First-principles data

* irarsite (IrAsS) in P2₁3, no. 198, Hᵢ: r2SCAN+rVV10, against HSE06's band edges EC − ED 0.60 eV, acceptor level above the VBM 1.83 eV, trap depth of the deepest defect level, relative to the nearest band edge 0.60 eV, formation energy of H_i⁺ at the VBM 0.63 eV
* rhombohedral BeB₂O₄ in R3̄, no. 148, Agᵢ: r2SCAN, against HSE06's band edges EC − ED 2.56 eV, acceptor level above the VBM 7.05 eV, trap depth of the deepest defect level, relative to the nearest band edge 2.56 eV
* cubic MoSeBr in F4̄3m, no. 216, Hᵢ: r2SCAN+rVV10, against HSE06's band edges EC − ED 0.66 eV, acceptor level above the VBM 1.06 eV, trap depth of the deepest defect level, relative to the nearest band edge 0.66 eV, formation energy of H_i⁺ at the VBM 1.20 eV
* tetragonal ordered ZnSe₀.₅S₀.₅ in I4̄2d, no. 122, P_S: r2SCAN, against HSE06's band edges EC − ED 2.72 eV, acceptor level above the VBM 0.72 eV, trap depth of the deepest defect level, relative to the nearest band edge 0.72 eV
* Cu2BeSiTe4 in I-4, interstitial H: r2SCAN+rVV10, against HSE06's band edges EC − ED 1.00 eV, acceptor level above the VBM 0.36 eV, trap depth of the deepest defect level, relative to the nearest band edge 0.36 eV, formation energy of H_i⁺ at the VBM 1.57 eV
* Rb3Nd3SeS5 in P63, P on S's site: r2SCAN, against HSE06's band edges (remark: 4f levels left out) EC − ED 2.44 eV, dopant acceptor ionisation energy from the valence-band edge 1.32 eV, trap depth of the deepest defect level, relative to the nearest band edge 1.32 eV
* CaGeO3 wollastonite in P-1, interstitial H: r2SCAN, against HSE06's band edges EC − ED 1.38 eV, acceptor level above the VBM 4.04 eV, trap depth of the deepest defect level, relative to the nearest band edge 1.38 eV, E_f(H_i⁺) at the VBM referenced to H₂(g) -2.58 eV
* trigonal Ga₃₆AsN₃₅ in P3m1, no. 156, Hᵢ: r2SCAN, against HSE06's band edges EC − ED 0.52 eV, acceptor level above the VBM 1.96 eV, trap depth of the deepest defect level, relative to the nearest band edge 0.52 eV, formation energy of H_i⁺ at the VBM 0.55 eV